When the (0001) surface of Mn3Sn (P63/mmc) (4.2 Å film) is calculated with LDA (remark: doubtful: it includes the strain energy of another functional's geometry), the surface energy per unit area is 1.85 J m⁻².
When the (10$\bar{1}$0) facet of FePd (No. 194) (7.0 Å thick) is calculated with MACE-MPA-0 (machine-learned potential), the surface energy per unit area is 1.51 J m⁻².
As measured, Al (fcc, Fm-3m) has a mean surface energy of 1.169 J/m² (polycrystal, ultrasonic measurement). When the (11$\bar{2}$0) facet of hcp Al (No. 194) (8.5 Å thick) is calculated with LDA, the surface energy per unit area is 1.07 J m⁻².
When the (11$\bar{2}$0) facet of rhombohedral NaNbO$_{3}$ (No. 161) (8.1 Å thick) is calculated with PBE (remark: doubtful: it includes the strain energy of another functional's geometry), the surface energy per unit area is 0.92 J m⁻².